* LaAu$_{2}$ZnAl, (100)-cut slab, thickness of about 8 Å, with substitution of the outermost Al by Ge: WC density of states within about 0.2 eV of the Fermi level 0.572 states/eV per atom
* NbVMo3 (Cmcm): DFT (r2SCAN) volume 15.5 Å³ per atom
* (001) Y$_{2}$InN surface (Cmcm), 7.2 Å thick film: DFT-PBEsol work function 3.10 eV
* Ti$_{3}$RhPt$_{2}$ (P4/mmm): r²SCAN+SOC density of states within about 0.4 eV of the Fermi level 1.011 states/eV per atom
* CuCoAs (P4/nmm), V$_\text{As}^{×}$, 24 atoms/cell: DFT (LDA) density of states within about 0.4 eV of the Fermi level 0.549 states/eV per atom, net spin moment of the cell 0.000 μB, largest spin moment on one atom 0.000 μB
* BaNbAs (P4/nmm), As$_\text{Nb}^{×}$, 24 atoms/cell: r²SCAN+D3(BJ) density of states within about 0.4 eV of the Fermi level 0.469 states/eV per atom
* KNa$_{3}$O$_{2}$ (Imma): LMBJ (remark: doubtful) hole mass (harmonic mean over directions) 7.569 m_e
* (0001) VMo$_{6}$ surface (R$\bar{3}$m), 6.3 Å thick film: DFT (r2SCAN) work function 3.90 eV
* HfSbTe$_{4}$ (C2/m): HSE06+D3(BJ) (remark: doubtful: it includes the strain energy of another functional's geometry) energy of formation -0.46 eV per atom
* BaAgSn (P4/nmm), (100) surface, 9.7 Å film: DFT (r2SCAN) density of states within about 0.2 eV of the Fermi level 0.687 states/eV per atom
* Pd$_{13}$In$_{3}$ (Amm2), Zn$_\text{In}$ (next to 1 In and 11 Pd), 1 out of 6: SevenNet-0 (machine-learned potential) substitution energy 0.33 eV
* Ge$_{2}$Si$_{13}$C (Cm), V$_\text{Si}^{×}$ (site 6 of 13), 32 atoms/cell: DFT-PBEsol density of states within about 0.4 eV of the Fermi level 0.187 states/eV per atom
* Ca$_{3}$InN$_{3}$ (P6$_{3}$/m): MS1 theoretical widest gap near the Fermi level 0.912 eV, theoretical gap between filled and empty levels 0.912 eV
* InGaTe$_{2}$, Zn$_\text{In}$ in a sheet, 1 out of 9: DFT (r2SCAN) lattice constant a 4.216 Å, height between the outermost atoms 5.296 Å, mean distance from the doped site to its 4 nearest neighbours 2.592 Å, change in area per atom 0.335 %
* YHBr2 (R3m), neutral H interstitial, 28-atom cell, from the pure elements: SCAN+rVV10 defect formation energy 2.84 eV
* Hf$_{3}$VN$_{4}$ (R$\bar{3}$m), Nb$_\text{Hf}$ (site 1 of 3), doped with 5.56% niobium: MS1 density of states within about 0.4 eV of the Fermi level 0.389 states/eV per atom
* Ta3Nb4Fe (P4/mmm), neutral Nb vacancy (8-fold site), 32-atom cell, from the pure elements: r²SCAN+rVV10 (remark: doubtful: it includes the strain energy of another functional's geometry) defect formation energy 3.45 eV
* (11$\bar{2}$0) Ag$_{3}$Cu surface (P$\bar{6}$m2), 7.0 Å thick film: DFT-PBEsol (remark: doubtful: the cells may differ in a second way, such as a distortion that only some of them made, so their differences needn't come from the stated change) work function 4.45 eV
* Ta$_{3}$Nb$_{4}$Mo (Im$\bar{3}$m): hybrid DFT (HSE06) energy of formation -0.02 eV per atom
* (001) TaNi surface (P4/nmm), 17.3 Å thick film: r²SCAN+rVV10 density of states within about 0.2 eV of the Fermi level 0.655 states/eV per atom
* TiS$_{2}$ (P6$_{3}$mc), ultrathin sheet, 3 ML: rVV10 (remark: doubtful: the smearing may have much effect on the result) electron affinity 5.91 eV
* SrSn$_{2}$Se$_{3}$ (Pmc2$_{1}$): HISS theoretical smallest direct gap 0.858 eV
* FeIr$_{3}$Zn$_{2}$ (Cmmm): DFT (r2SCAN) lowest optical phonon at the zone centre (negative if imaginary) 52.83 cm⁻¹
* L12 TiPt$_{3}$, Be$_\text{Pt}$, 1 out of 24: r²SCAN+SOC substitution energy 1.04 eV
* Sc$_{2}$Pd$_{3}$Au$_{4}$ (C2/m): DFT-PBEsol volume 16.6 Å³ per atom
* Hf2Cr3Si (P63/mmc), Zr substituting for Hf, 1 in 12: hybrid DFT (HSE06) density of states within about 0.4 eV of the Fermi level 0.661 states/eV per atom
* Mg2Pt (I4/mcm), (101) surface, 6.3 Å film: r²SCAN+SOC (remark: doubtful) density of states within about 0.2 eV of the Fermi level 0.391 states/eV per atom
* MgLaZnIn$_{2}$ (I$\bar{4}$m2): HSE12s density of states within about 0.4 eV of the Fermi level 0.288 states/eV per atom
* (110) PdAg$_{2}$F$_{5}$ surface (C2/c), 9.6 Å thick film: HISS theoretical smallest direct gap 0.552 eV
* Ba2SiSe4 (Ama2), neutral Ba vacancy (8-fold site), 28-atom cell: DFT (LDA) (remark: doubtful: the moment doesn't fit the electron count, so bands are partly filled on this k-mesh) theoretical widest gap near the Fermi level 2.249 eV, theoretical gap between filled and empty levels 0.000 eV
* (100) Hg$_{5}$S$_{3}$Se$_{2}$ surface (C2), 18.9 Å thick film: WC electron affinity 5.25 eV
* Ti$_{3}$MoC$_{4}$ (I4/mmm): PET-OMat-S (machine-learned potential) (remark: without LO-TO splitting) top optical phonon 632 cm⁻¹